Calculated properties

Calculations on the point defect F_Te in trigonal Te with HSE yield a r_min(F–Te), charge state q = +1 of 1.97 Å, a F off-site displacement, q = +1 of 1.13 Å, a r_min(F–Te), charge state q = 0 of 1.97 Å, a F off-site displacement, q = 0 of 1.10 Å, a r_min(F–Te), charge state q = -1 of 1.97 Å and a F off-site displacement, q = -1 of 1.17 Å.